DFT results

| compound | case | theory | remark | E<sub>a</sub> [eV] | reverse barrier height measured from the adsorbed product state [eV] |
|---|---|---|---|---|---|
| a-SiO<sub>2</sub> surface with an areal OH density of 4.1 × 10¹⁴ cm⁻² | reaction O-H* + O-Si(OH)3* → (O)2Si(OH)2* + H2O (condensation; following O-H* + SiCl4 → O-SiCl3* + HCl and then O-SiCl3* + H2O → O-SiCl2(OH)* + HCl and then O-SiCl2(OH)* + H2O → O-SiCl(OH)2* + HCl and then O-SiCl(OH)2* + H2O → O-Si(OH)3* + HCl; the grafted Si is bonded to one O of the surface), 1.45 nm² cell | rev-vdW-DF2//r2SCAN+rVV10 | not checked against measurements; one patch of a glass that a learned potential made | 1.00 | 0.74 |